Q: What does PBEsol (partly with r2SCAN force constants) + T-matrix and Boltzmann transport give for Fe_{In} in zinc-blende InAs in No. 216 (neutral, 5 unpaired electrons, 1e20 defects/cm³, 300 K, relaxation-time approximation) (remark: the same calculation in r2SCAN missed its lab check; leaves out scattering by the defect's spin or reorientation; the host's gap nearly or wholly closes in this functional)?
A: The ν at 50% cumulative κL is 0.94 THz and the phonon mean free path at 50% cumulative thermal conductivity is 330 nm.